DFT results

Within r2SCAN, the (001) facet of Sc2CsOTeSe (space group P4mm, no. 99) is found to have an E_surf of 0.27 J/m^2.
Within r²SCANh, Ba4Zr3O9(TeO3) (space group R3m) is found to have a computed band gap in the presence of spin-orbit coupling of 3.36 eV, a volumetric mass density of 6.25 g/cm³ and a ΔE vs. competing phases of 75 meV atom⁻¹.
Within HSE06 with spin-orbit coupling, InZnAgTe3 (space group Cm, no. 8) is found to have a HSE06 direct–fundamental gap difference including SOC of 0.00 eV and a decrease in the HSE06 bandgap on including SOC of 0.16 eV.
Within r2SCAN, Al32Co15Zr12 (space group R3m, no. 160) is found to have a formation energy per atom of -0.54 eV/atom.
Within r²SCAN+U, the (111) facet of Cr5O12 (space group P2_13, no. 198) is found to have a cation-site H2O adsorption energy of -1.46 eV.
Within r2SCAN, Co3Fe4V (space group R-3m, no. 166) is found to have a maximum local magnetic moment of 3.01 Bohr magnetons, a μ_0M_s of 1.83 T and an abs(P(E_F)) of 63 %.
Within r²SCAN+rVV10, Sr3Cr2Ge3O12 (space group Ia-3d) is found to have a magnetic moment per atom of 0.00 μB per atom.
The (130) facet of VCa2SbO6 (space group Cmc2_1, no. 36) was studied in r2SCAN, where its E_surf equals 0.47 J/m^2.
Within r2SCAN, Al4RuCo3 (space group R-3m, no. 166) is found to have an incompressibility of 204 GPa.
PaGaSe4 (space group C2/m, no. 12) was studied in r2SCAN, where its formation energy per atom equals -1.11 eV/atom.
GaAlN2 (space group Pna21) was studied in HSE06, where its computed smallest direct gap equals 4.40 eV, its volumetric mass density equals 4.76 g/cm³ and its ΔE vs. competing phases equals 2 meV atom⁻¹.
K2SnTe5 (space group I4/mcm) was studied in r²SCAN+rVV10, where its shear modulus μ equals 13 GPa and its Young's modulus E equals 33 GPa.
Within r2SCAN, the (10-11) facet of NbAlN2 (space group P6_3mc, no. 186) (remark: may be polar) is found to have an E_surf of 2.02 J/m^2.
YCaSiBO6 (space group Cm, no. 8) was studied in r2SCAN, where its incompressibility equals 122 GPa.
Within the study of doping limits (r²SCAN+rVV10, against HSE06's band edges), GaCsSe2-mC64 is found to have a Fermi-level limit for hole doping, measured upward from the top of the valence band of -0.42 eV and a CBM energy minus n-type Fermi-level pinning energy of -0.02 eV.
Al8Sb2Te9 (space group P2_1, no. 4) was studied in the study of doping limits (r²SCAN, against HSE06's band edges), where its Fermi-level limit for hole doping, measured upward from the top of the valence band equals 0.76 eV, its CBM energy minus n-type Fermi-level pinning energy equals 0.29 eV and its minimum of the electron and hole doping limits equals 0.29 eV.
Within r²SCAN+U, neutral V_O in FeCsGe2O6 (space group I4_1/a, no. 88) is found to have a vacancy-induced change in total magnetic moment of 0.00 Bohr magnetons.
Nb8Na5O16 (space group P-3m1, no. 164) was studied in r2SCAN, where its Wulff-averaged surface energy equals 0.59 J/m^2, its largest {hkl} Wulff area fraction equals 65 %, its flatness of the Wulff construction equals 4.49, its elongation of the equilibrium crystal shape equals 1, its sphericity (Wulff construction) equals 0.65 and its ΔE_f (5 nm particle) equals -2.417 eV/atom.
Within HSE06, bismuth dioxide (space group Pnna, no. 52) is found to have a magnetic moment per atom of 0.00 μB per atom.
Within r²SCAN+rVV10, LiGe10MoTe8Se4 (space group P3m1, no. 156) is found to have a maximum local magnetic moment of 2.10 Bohr magnetons, a μ_0M_s of 0.06 T and an energy by which FM order is favored over the best competing order of 2 meV per magnetic atom.
The (001) facet of GeSiH2Cl2 (space group Pmmn, no. 59) was studied in r2SCAN, where its E_surf equals 0.02 J/m^2.
ScCuS2 (space group P3m1, no. 156) was studied in r²SCANh, where its magnetic moment per atom equals 0.00 μB per atom.
Within r2SCAN, GeSi2 (space group Cmcm, no. 63) is found to have a computed electronic band gap of 0.46 eV.
Within r2SCAN, VTa5N6 (space group P-6m2, no. 187) is found to have a volume per atom of 10.4 A^3/atom.
Within r2SCAN, manganese arsenide (space group P6_3/mmc, no. 194) (elements: metals) is found to have a minimum site-exchange energy of two unlike atoms of 3.62 eV.
PbGaFe4 (space group Amm2, no. 38) was studied in r2SCAN, where its formation energy per atom equals 0.16 eV/atom.
Within the study of adsorption in HSE06+D4 (starting from r²SCAN's structures), the (001) facet of Sn12Ni5 (space group P4/mmm, no. 123) is found to have a ΔE_ads of H (HSE06-D4) of 0.39 eV.
Nb20Cs4S41 (space group R3m, no. 160) was studied in r²SCAN+rVV10, where its magnetic moment per atom equals 0.02 μB per atom.
CoMoN2 (space group P63/mmc) was studied in r2SCAN (remark: the magnetic order is undecided), where its magnetic moment per atom equals 0.00 μB per atom.
Y3Sc7O14 (space group Amm2) was studied in r2SCAN, where its volume per atom equals 11.6 A^3/atom.
Within HSE06, as a correction to r²SCAN+rVV10, the (001) surface of LiAgF4 (space group P21/c) is found to have an ionization energy I from DFT-HSE06 of 9.86 eV and a hybrid-functional (HSE06) electron affinity at the most stable facet of 6.69 eV.
Co2SeO3F2 (space group Pnma, no. 62) was studied in r²SCAN+U, where its incompressibility equals 81 GPa.